| Compound | System | Method | Remark | Vertical charge transition level above the Al0.25Ga0.75N VBM (charge +2 → +3) [eV] | Reorganization energy in the final charge state, q = +2 → +3 [eV] | Configuration-coordinate difference ΔQ between the +3 and +2 charge states [amu^½ Å] |
|---|---|---|---|---|---|---|
| V_N near the SiO2/Al0.25Ga0.75N interface on the polar faces of Al0.25Ga0.75N | 0.7 Å into the Al0.25Ga0.75N from interface 2, the N face, (000-1), of Al0.25Ga0.75N against SiO2, at a site bonded to 1 Al + 2 Ga + 1 Si | hybrid DFT (HSE06) | one site in one model; a metastable level; the defect moves or rebonds away from this site; includes a wider rearrangement of the stack; its rebonding leaves an atom further out short of a bond; this method missed its lab check; includes rebonding | 0.40 | 1.69 | 6.8 |